Crystal  Case  Functional  Remark  Defect segregation energy with respect to bulk TiSi2 (negative = bound) [eV]
interstitial C diffusion along the (101) twin boundary in C54-type TiSi2  a < b < c  RPBE  not checked against measurements  -1.01
diffusion of the Ti vacancy along the coherent interface of C54 TiSi2(001) with O-terminated α-quartz SiO2(0001)  surface meshes matched 1:1, azimuthal rotation 0.1°, epitaxial strains in SiO2 of -2.9% and -3.4%, Miller indices for a < b < c  r2SCAN meta-GGA  this method missed its lab check; an idealized interface  -2.19
diffusion of the interstitial H along the coincidence interface of C54 TiSi2(001) with Ti-terminated TiN(111)  surface meshes matched 7:19, azimuthal rotation 4.2°, epitaxial strains in TiN of -3.1% and -3.6%, Miller indices for a < b < c  DFT (PBEsol)  the same calculation in r2SCAN missed its lab check; an idealized interface; not relaxed in its magnetic state; the interface was relaxed in a higher electronic state  -1.02
diffusion of the interstitial H along the coincidence interface of C54 TiSi2(001) with N-terminated wurtzite AlN(000-1)  surface meshes matched 4:9, azimuthal rotation 0.1°, epitaxial strains in AlN of 2.5% and 1.9%, Miller indices for a < b < c  r2SCAN meta-GGA  this method missed its lab check; an idealized interface; some host atoms leave their sites in the lowest form  -0.78